## clean RuAl(110) surface, ordered monolayer of the thiol C12H26S (R-SH → RS* + ½ H2, R = dodecyl), Γ = 5.32 molecules nm⁻², 2/cell
rev-vdW-DF2 results
remark: this kind of calculation missed its lab check; r2SCAN+rVV10's magnetism here may be an artefact
film thickness from the topmost atom of the uncoated substrate to the topmost atom of the monolayer, ignoring hydrogen: 15.8 angstrom

## an O vacancy near the interface of amorphous HfO2 on amorphous SiO2, 2.0 Å into the amorphous HfO2 from interface 2, total charge +1, reaction: H in the O vacancy → the vacancy + H on a nearby anion
HISS results
remark: one path at one site in one model; not checked against measurements
activation barrier in the forward direction: 3.49 eV
E_TS − E_FS: 0.90 eV
reaction energy (negative = exothermic): 2.60 eV

## amorphous gallium-zinc oxide (5:1 Ga:Zn), O atom (bonded to 2 Ga and 1 Zn; 2.55 Å from the defect) at an O vacancy holding one H (charge +1; as H on metal; the missing O was bonded to 3 Ga and 1 Zn; nearest metals Ga at 1.7 Å, Ga at 2.1 Å, Ga at 2.3 Å, Zn at 2.8 Å and Ga at 3.5 Å)
LAK on r2SCAN geometries results
remark: such values missed their lab check; a learned potential made the glass
¹⁷O quadrupolar coupling constant C_Q: 4.54 MHz

## free-standing (112) slab of tetragonal (P42/nmc) ZrO2 with 8 cation layers, planes indexed using lattice constants 3.6, 3.6, 5.2 Å, surface oxygen replaced by NH, 3 on each face of the 37 Å² cell
PBEsol on r2SCAN+rVV10 geometries results
remark: not checked against measurements; the bare film is only metastable
substitution energy relative to the clean slab, per O replaced by NH, with NH3 as reactant and H2O as by-product (negative if exothermic): 0.813 eV

## a-InGaZnO4 at a low density of 5.53 g/cm³, O atom (of a hydroxyl; neighbours In at 2.06 Å (which has 5 O), In at 2.10 Å (6 O); H at 0.988 Å; 0.99 Å from the defect) at interstitial H (charge +1; as a hydroxyl; nearest metals In at 2.6 Å, In at 2.6 Å, Ga at 2.8 Å, Zn at 3.1 Å and In at 3.1 Å), 1 eV broadening, energies calibrated against the measured ZnO peak
r2SCAN with a full core hole results
remark: not checked against measurements; a learned potential made the glass; includes a lasting rearrangement of the glass
O K-edge XAS peak cross-section (1st of 4 peaks): 1.10 Mb
O K-edge absorption cross section at the 2nd of 4 peaks: 1.13 Mb
O K-edge XANES intensity at the top of peak 3 of 4 (as a cross section): 0.45 Mb
peak absorption cross section σ_peak at the oxygen K edge (4th peak out of 4): 0.40 Mb

## CH3NC(CH3)NCH* + O* → CH3NC(CH3)NC* + OH* on Co(0001)
optB88-vdW//rev-vdW-DF2 results
remark: the same calculation in rev-vdW-DF2 missed its lab check
E_a relative to separately adsorbed reactants: 1.35 eV

## triniobium aluminide (Nb3Al) (space group Pm-3n), unsupported 0.64-nm-thick nanosheet with (111) faces, made, thickness 9 atomic layers, two Al-terminated surfaces, T = 300 K, I ∥ [10-1]
r²SCAN results
remark: not checked against measurements
width-normalised Sharvin conductance G_Sh/W: 3.41 G₀/nm
conductance per unit cross-section in the ballistic limit: 0.414 ×10¹⁵ S/m²
conductance per unit cross section relative to bulk in the ballistic limit: 0.414
(σ/τ)/(σ/τ)_bulk at equal constant τ: 0.340

## the reaction Ru(acac)3* → Ru(CH3C(O)CHC(CH2)O)(acac)2* + H* on Ru(10-15) precovered with 8.9 H per nm², 1.69 nm² cell, acac: acetylacetonate
harmonic transition-state theory on RPBE//rev-vdW-DF2 results
remark: may be too fast, as any rise to the separated fragments isn't counted
log10 of the reactive uptake coefficient at 300 °C, excluding site blocking by the layer: -20.1

## clean (110) surface of molybdenum, band of the C-H stretch of CH2 bonded to two Mo and O (the lower in wavenumber of 2 such; one mode per cell) at the reacting site after the step OMe* → H2C=O* + H* (earlier: OMe is adsorbed alone), simulation cell of 1.1 nm²
r2SCAN+rVV10 results
remark: not checked against measurements; the product may have lower forms
I_IR per cell (E ⊥ surface): 0.1 km/mol

## SiH2I2* → SiHI2* + H* elementary reaction on Si-terminated IrSi ((011) facet, axes b < a < c) with an Ir precoverage of 19.1 per nm², A = 1.57 nm²
RPBE//rev-vdW-DF2 results
remark: the saddle has no imaginary mode on a rigid slab; the surface itself rearranges
E_TS − E(gas-phase reactant): -0.19 eV

## one Zn atom on free-standing monolayer 1T-HfS2 with two S vacancies, one in each face and as close as they can be
r2SCAN+rVV10 results
remark: not checked against measurements
E_b for penetration through the sheet, from the most stable site: 0.92 eV

## ordered Mg0.5Zn0.5Se (space group P-4m2), B interstitial (B_{i}), alloy with ordered site occupancies, growth conditions best suited to forming the defect, μ_B − μ_B(elemental) = 0 eV
r2SCAN+rVV10 with HSE06 band edges results
remark: a lower state may be missing; not checked against measurements
defect formation enthalpy with the Fermi energy at midgap: 3.73 eV

## first transition state in the aqueous cleavage of the Si-O bond of Si(OH)3-OB(OH)3⁻ (a cluster model of borosilicate glass) by H3PO4 with H3O⁺, 3 further explicit waters, etchant at 1 mol/L, its parts already together, associative path; at this point: Si-O forms
ωB97M-V/SMD//B3LYP-D4 results
Si(central)–O(leaving) Wiberg index: 0.68
intrinsic atomic orbital partial charge on the central silicon atom: 1.89 e
IAO charge q(O) of the leaving atom: -0.87 e
Si-O Wiberg bond order (forming bond): 0.28

## amorphous indium-zinc oxide (2:1 In:Zn), O atom (bonded to 1 In and 3 Zn; to 2 In and 2 Zn without the defect; 2.72 Å from the defect) at an O vacancy holding two H (charge +2; as one H on metal and a hydroxyl; the missing O was bonded to 1 In and 2 Zn; nearest metals Zn at 1.7 Å, In at 2.1 Å, Zn at 2.5 Å, In at 3.4 Å and In at 3.5 Å)
r²SCAN results
remark: such values missed their lab check; a learned potential made the glass
¹⁷O quadrupolar coupling constant C_Q: -2.03 MHz
η (EFG): 0.56

## α-Al2O3 with a hydroxylated (0001) facet carrying terminal OH at 5.1 nm⁻² and bridged OH at 5.1 nm⁻², surface Al atom (bonded to 3 O, and to Cl of the adsorbate; 1.7 Å below the adsorbate-free surface's top heavy atom) beside reacted BCl3 (split into BCl2 (on O) and Cl (on Al)), adsorbed at a surface density of 0.73 × 10¹⁴ per cm²
r2SCAN ΔSCF on r2SCAN+rVV10 geometries results
remark: its lab check passed, but had no case like this; its calibration, in a metal, may not carry over; other products may be lower
Al 2p3/2 BE (vs. E_vac of the adsorbate-free surface, one-point calibration to experiment): 79.80 eV

## TaI5 + GeH4 → TaHI4 + GeH3I (gas-phase ligand exchange)
r2SCAN-D4//ωB97X-D3(BJ) results
remark: not checked against measurements
activation enthalpy at 298 K relative to the separated reactants on the singlet surface: 77.5 kJ mol⁻¹

## interstitial O in amorphous In-Zn oxide (In:Zn = 1:5), at a site where it rests at charge 0 as a peroxide ion, with O bonded to In at 2.16 Å, In at 2.21 Å, and O bonded to Zn at 1.97 Å, Zn at 2.00 Å
HSE06 results
remark: a learned potential made the glass; not checked against measurements, and a related check on crystals missed; a single hole may be bound too weakly; one site in one model; includes a lasting rearrangement of the glass; a lower form of another sort isn't counted
(0/-) acceptor level below the conduction band: 0.62 eV
(0/-) acceptor level above the valence band: 1.36 eV

## wurtzite gallium nitride, Ga–Cd defect pair (Ga_{i}–Cd_{Ga}), charge +1, spin 1/2, about Cs symmetry, nucleus: N with 4 Ga at 1.94 to 1.95 Å, 4.88 Å from the atom with the most spin
r2SCAN on HSE06 geometries results
remark: this charge is never the stable one; in a test radical the isotropic part was over 25% off the all-electron value
¹⁴N isotropic hyperfine coupling constant: 4.37 MHz
dipolar hyperfine coupling T of ¹⁴N (A∥ = A_iso + 2T): 0.36 MHz

## tantalum (Ta) (space group Im-3m), vacancy-assisted Fe migration, substitutional on the Ta site, paired with V_Ta
optB86b-vdW on r2SCAN geometries results
magnetic moment of Fe at the transition state: 1.82 μ_B

## yttrium aluminum garnet (YAG), substitutional Ce on the Y site (Ce_{Y})
r²SCAN results
nearest-neighbor Ce-O distance (charge state -1): 2.41 angstrom
off-center distance of the Ce dopant, charge state -1: 0.01 angstrom

## amorphous phase of In-Ga-Zn-O with 3:1:2 cation stoichiometry, Ga atom (with a share of the trapped electrons; neighbours O at 1.91, 1.91 and 1.93 Å; nearest metal Zn at 2.42 Å; 1.98 Å from the defect) at an O vacancy holding one H (charge -1; as H on metal; the missing O was bonded to 1 In, 1 Ga and 2 Zn; nearest metals Ga at 2.0 Å, Zn at 2.1 Å, Zn at 2.1 Å, In at 2.5 Å and Ga at 3.3 Å)
HSE06 ΔSCF on r2SCAN geometries results
remark: not checked against measurements; a learned potential made the glass; it may ionize in a larger cell; metals trap two of the electrons, and in HSE06 such forms are almost never as stable as charge +1; without the cell's charged background, about 0.2 eV higher per unit of positive charge
Ga 2p chemical shift in binding energy, referenced to the average of all Ga sites in the defect-free film: -0.68 eV

## the reaction TiCpCl3* → Ti(cyclo[CCHCHCHCH])Cl3* + H* on Al-terminated γ-TiAl(110) precovered with 6.6 H per nm², 1.37 nm² cell
rev-vdW-DF2 results
remark: this method missed its lab check on clean surfaces' barriers; the layer has a lower arrangement that the search missed; counts from the reactant's rearranged layer; the top may be too high, as its layer is in a higher form than the reactant's; it binds differently on the clean surface
ΔE_a,app (covered − clean), with gas-phase reference states: -0.59 eV

## P4mm PbTiO3(001) slab between two RuO2-terminated SrRuO3(001) electrodes held at the same potential, film of 17 cation layers ending in PbO, SrRuO3 (cubic perovskite) electrodes matched to the film's in-plane lattice, ideal abrupt monodomain model, La substituted for every terminal cation at the top interface, polarized toward the bottom interface
PBEsol on r2SCAN+rVV10 geometries results
remark: the same calculation in HSE06 missed its lab check; sensitive to spin; carriers spilled into the film in r2SCAN+rVV10, so barriers and fields reflect a pinned band edge, not the interface
Φ_n (P pointing away from the interface): 0.50 eV
electron barrier height for polarization directed toward the interface: -0.15 eV
φ_Bp at the interface where P points from the electrode into the film: 1.16 eV
p-type SBH (polarization into the interface): 1.82 eV

## CH2C(CH)CH2(ads) → CH2CCH(ads) + CH2(ads) on Ni2Al3(10-11) with Al termination
RPBE//rev-vdW-DF2 results
energy barrier for the surface reaction from the adsorbed initial state: 1.72 eV

## amorphous In-Ga-Zn oxide (In:Ga:Zn = 2:3:1), O atom (neighbours Zn at 1.92 Å (which has 4 O), Ga at 1.95 Å (4 O), In at 2.19 Å (5 O), In at 2.46 Å (6 O); 2.85 Å from the defect) at an O vacancy (charge 0; the missing O was bonded to 1 In and 2 Ga; nearest metals Ga at 1.6 Å, In at 1.7 Å, Ga at 2.2 Å, Zn at 2.9 Å and In at 3.1 Å), 1 eV broadening, energy scale calibrated to ZnO's measured peak
LAK with a full core hole on r2SCAN geometries results
remark: not checked against measurements; a learned potential made the glass
O K-edge XAS peak cross-section (1st of 3 peaks): 1.23 Mb
O K-edge absorption cross section at the 2nd of 3 peaks: 0.85 Mb
O K-edge XANES intensity at the top of peak 3 of 3 (as a cross section): 0.55 Mb

## amorphous indium-gallium oxide (1:2 In:Ga), O atom (bonded to 2 In and 1 Ga at 1.91 to 2.15 Å) (the higher in coupling of 2 such), defect-free quenched configuration #3
r²SCAN results
remark: such values missed their lab check; a learned potential made the glass
¹⁷O quadrupolar coupling constant C_Q: 4.65 MHz
η (EFG): 0.34

## shorted Pt(110)/t-Hf0.5Zr0.5O2(100) (P42/nmc)/Pt(110) capacitor, 8 cation planes thick, ordered alloy, clamped to the polar phase's lattice, pseudocubic indices, fourfold axis in the plane along the polar phase's long axis, fcc Pt strained to fit the film, abrupt single-domain model, planes counted from an interface, mean of both sides
r2SCAN+rVV10 results
remark: not checked against measurements; the electrode is strained by up to 5.7%; an electrode reconstructed
average cation charge from Bader analysis in cation layer 1: 2.55 e
average cation charge from Bader analysis in cation layer 2: 2.67 e
average cation charge from Bader analysis in cation layer 3: 2.67 e
average cation charge from Bader analysis in cation layer 4: 2.67 e

## the reaction Si(CH3)2(OC(CH3)(CHC(CH3)(O)))* → acac* + Si(CH3)2* on Cu(111), acac: acetylacetonate
harmonic transition-state theory on rev-vdW-DF2 results
remark: this method missed its lab check on barriers; no saddle was found on the path
log10 of the forward rate constant in s⁻¹ at 200 °C: 5.9
log10 of the forward rate constant in s⁻¹ at 300 °C: 7.5
log10 of the forward rate constant in s⁻¹ at 400 °C: 8.6
common logarithm of the rate constant of the back reaction in s⁻¹ per site, at 300 °C and unit coverages: 12.2

## bixbyite indium oxide, vacancy–N defect pair (V_{In}–N_{O}), charge +1, spin 1/2, on the In site with 6 O at a mean 2.19 Å, about C1 symmetry, nucleus: In with 5 O at 2.09 to 2.24 Å, 3.45 Å from the atom with the most spin
PBEsol on HSE06 geometries results
remark: this charge is never the stable one; the isotropic part lacks core polarization
¹¹⁵In isotropic hyperfine constant: 60.4 MHz
axial hyperfine parameter b for indium-115 (with A∥ = a + 2b): 1.39 MHz

## amorphous phase of In-Ga-Zn-O with 4:1:1 cation stoichiometry, O atom (bonded to 3 In and 1 Zn at 2.00 to 2.18 Å), defect-free quenched configuration #5
r²SCAN results
remark: such values missed their lab check; a learned potential made the glass
¹⁷O quadrupolar coupling constant C_Q: 1.61 MHz
η (EFG): 0.30

## O monovacancy near the interface of Al2O3-capped, As-terminated GaAs(001), in amorphous Al2O3, 4.7 Å from interface 1, where the upper (001) face of GaAs, terminated by As, meets Al2O3, with 2 bonds to Al
TASK results
remark: one site in one model; one charge is only metastable; the same calculation in HSE06 missed its lab check
ε(+1/0) − E_VBM, GaAs: -0.99 eV

## magnesium aluminate spinel, substitutional W on the Al site (W_{Al})
DD-RSH-CAM results
remark: spin-orbit coupling matters here, and is left out; less sure for a partly filled d or f shell; a charge may not be stable; the host's gap may be too wide
(-/2-) double acceptor level above the valence band: 9.04 eV
(-/2-) double acceptor level below the conduction band: 0.20 eV